First-principles data

r2SCAN run on Al2RuTi (space group F-43m) finished: highest polar LO phonon frequency = 386 cm⁻¹
r²SCAN+rVV10 and r²SCAN run on beta-gallium(II) sulfide (space group P6_3/mmc) finished: electron–LO-phonon coupling constant α_e = 0.645, conduction-band polaron binding energy = 28 meV, electron polaron effective mass = 0.65 m_e, valence-band Fröhlich constant = 0.753, hole polaron binding energy = 33 meV, polaron effective mass m_p* (holes) = 0.64 m_e
HSE06 + SOC run on NaAlP2O7 (space group P21/c), electrons finished: thermopower at 300 K for a doping level of 1e+18 cm⁻³ = -404 μV K⁻¹, thermopower at 300 K for a doping level of 1e+19 cm⁻³ = -213 μV K⁻¹, thermopower at 300 K for a doping level of 1e+20 cm⁻³ = -68 μV K⁻¹
r²SCAN + SOC run on B6C (space group R-3m), n-type carriers (remark: The undoped crystal's own electrons and holes change the coefficient by 10 μV/K or more up to 10²⁰ per cm³ at 300 K, up to 10²⁰ at 600 K and up to 10²¹ at 900 K, and the second set's often at heavier doping and lower temperature too. Those values, of which some even have their sign reversed, hang on the overlap, and on giving electrons and holes the same relaxation time. r2SCAN can close a real gap) finished: thermopower at 300 K for a doping level of 1e+18 cm⁻³ = 46 μV K⁻¹, thermopower at 300 K for a doping level of 1e+19 cm⁻³ = 46 μV K⁻¹, thermopower at 300 K for a doping level of 1e+20 cm⁻³ = 40 μV K⁻¹, thermopower at 300 K for a doping level of 1e+21 cm⁻³ = -15 μV K⁻¹